Calculated properties

second intermediate in the aqueous cleavage of the Si-Si bond of Si(OH)-Si at a corner of a ten-atom cage cut from silicon and capped with H, as on a (111) face (a cluster model of silicon) by HF2⁻ with NH4⁺, 3 further explicit waters, etchant at 1 mol/L, its parts already together, associative path; at this point: with the bond broken and a new group on the center by ωB97M-V/SMD//B3LYP-D4 -> Wiberg bond index of the Si–Si bond to the leaving group 0.31, charge of the central Si in Knizia's intrinsic atomic orbital scheme 1.01 e, IAO partial charge of the leaving silicon atom -0.20 e, bond order (Wiberg) of the new Si–F linkage 0.49